First-principles data

- bare W(110) surface, tetrakis(ethylmethylamido)hafnium adsorbed on a full inhibitor layer of pyridine (bound by pyridine → C5H4N* + ½ H2; 4.7 per nm²), less one molecule per cell,, at a gas pressure of 10 Pa, in a 1.48 nm² simulation cell: transition-state theory on optB88-vdW//r2SCAN+rVV10 (remark: not checked against measurements; with estimated vibrations) log10 of the equilibrium fractional coverage of the molecular (non-dissociated) precursor state at 250 °C, ignoring its reactions -6.4
- amorphous SiO2 with 4.1 OH per nm², (benzene)(1,3-cyclohexadiene)ruthenium adsorbed, 1.45 nm² cell, gas at 10 Pa: transition-state theory on HSE06-D3(BJ)//r2SCAN+rVV10 (remark: not checked against measurements; one patch of a glass that a learned potential made; the slab has a lower form) log10 of the equilibrium fractional coverage of the molecular (non-dissociated) precursor state at 250 °C, ignoring its reactions -3.5
- bare Ru(0001) surface, (cyclopentadienyl)trimethoxohafnium adsorbed on a full inhibitor layer of aniline (bound by aniline → C6H6N* + ½ H2; 1.9 per nm²), at a gas pressure of 10 Pa, in a 1.57 nm² simulation cell: transition-state theory on optB88-vdW//r2SCAN+rVV10 (remark: not checked against measurements; with estimated vibrations) log10 of the equilibrium fractional coverage of the molecular (non-dissociated) precursor state at 250 °C, ignoring its reactions -8.0
- amorphous Al2O3 surface bearing 7.2 OH groups per nm², bis(ethylcyclopentadienyl)ruthenium adsorbed on a full inhibitor layer of ethanol (bound by EtOH + OH* → C2H5O* + H2O; 5.4 per nm²), less one molecule per cell,, at a gas pressure of 10 Pa, in a 1.11 nm² simulation cell: transition-state theory on ωB97M-V//r2SCAN+rVV10 (remark: not checked against measurements; one patch of a glass that a learned potential made; the slab has a lower form; with estimated vibrations) log10 of the equilibrium fractional coverage of the molecular (non-dissociated) precursor state at 250 °C, ignoring its reactions -5.7
- amorphous Si3N4 with 4.3 NH2 and 4.3 NH per nm², tetrakis(dimethylamido)hafnium adsorbed on a full inhibitor layer of HCOOH (bound by HCOOH + NH2* → CHO2* + NH3; 4.3 per nm²), less one molecule per cell,, 1.16 nm² cell, gas at 10 Pa: transition-state theory on HSE06-D3(BJ)//r2SCAN+rVV10 (remark: not checked against measurements; one patch of a glass that a learned potential made; the slab has a lower form; with estimated vibrations) log10 of the equilibrium fractional coverage of the molecular (non-dissociated) precursor state at 250 °C, ignoring its reactions -8.3
- amorphous HfO2 with 6.7 OH per nm², tetrakis(tert-butoxo)hafnium adsorbed on a full inhibitor layer of (dimethylamino)trimethylsilane (bound by SiMe3(NMe2) + H* → SiC3H9* + C2H7N; 2.5 per nm²), 1.19 nm² cell, gas at 10 Pa: transition-state theory on ωB97M-V//r2SCAN+rVV10 (remark: not checked against measurements; crowded by its periodic images; one patch of a glass that a learned potential made; with estimated vibrations) log10 of the equilibrium fractional coverage of the molecular (non-dissociated) precursor state at 250 °C, ignoring its reactions -6.9